Simulation summary

crystal & space group & theory & remark & result \\
\hline
C$_{12}$H$_{13}$BrO$_3$ & P2$_1$, #4 & r2SCAN+rVV10 & - & stiffness coefficient c$_{11}$ 17.2 GPa; stiffness coefficient c$_{12}$ 12.6 GPa; stiffness coefficient c$_{13}$ 9.7 GPa; stiffness coefficient c$_{22}$ 24.2 GPa; stiffness coefficient c$_{23}$ 10.9 GPa; stiffness coefficient c$_{33}$ 19.2 GPa \\
Sc2Hf2C3 & C2/m & DFT (r2SCAN) & - & stiffness coefficient c$_{11}$ 327 GPa; stiffness coefficient c$_{12}$ 76.0 GPa; stiffness coefficient c$_{13}$ 60.2 GPa; stiffness coefficient c$_{22}$ 347 GPa; stiffness coefficient c$_{23}$ 64.9 GPa; stiffness coefficient c$_{33}$ 309 GPa \\
IrCuCa$_2$O$_6$ & P2$_1$/c, #14 & DFT (r2SCAN) & elastically unstable & stiffness coefficient c$_{44}$ 87.8 GPa; stiffness coefficient c$_{55}$ 68.0 GPa; stiffness coefficient c$_{66}$ -7.2 GPa; stiffness coefficient c$_{15}$ -8.1 GPa; stiffness coefficient c$_{25}$ 1.0 GPa; stiffness coefficient c$_{35}$ -6.3 GPa \\
TiMnRuAl & F-43m & DFT (r2SCAN) & - & stiffness coefficient c$_{11}$ 166 GPa; stiffness coefficient c$_{12}$ 119 GPa; stiffness coefficient c$_{44}$ 115 GPa \\
PtZrSi$_3$ & P2/m, #10 & DFT (r2SCAN) & - & stiffness coefficient c$_{46}$ 3.5 GPa \\
NiMnTe4 & P2/m & r2SCAN+rVV10 & - & stiffness coefficient c$_{11}$ 46.1 GPa; stiffness coefficient c$_{12}$ 26.9 GPa; stiffness coefficient c$_{13}$ 32.5 GPa; stiffness coefficient c$_{22}$ 105 GPa; stiffness coefficient c$_{23}$ 31.8 GPa; stiffness coefficient c$_{33}$ 98.4 GPa \\
PtGaCrO6 & P42nm & DFT (r2SCAN) & - & stiffness coefficient c$_{11}$ 293 GPa; stiffness coefficient c$_{12}$ 228 GPa; stiffness coefficient c$_{13}$ 167 GPa; stiffness coefficient c$_{33}$ 490 GPa; stiffness coefficient c$_{44}$ 118 GPa; stiffness coefficient c$_{66}$ 213 GPa \\
PdSr$_2$F$_6$ & Cmce, #64 & DFT (r2SCAN) & - & stiffness coefficient c$_{11}$ 128 GPa; stiffness coefficient c$_{12}$ 55.3 GPa; stiffness coefficient c$_{13}$ 55.2 GPa; stiffness coefficient c$_{22}$ 97.7 GPa; stiffness coefficient c$_{23}$ 55.8 GPa; stiffness coefficient c$_{33}$ 98.4 GPa \\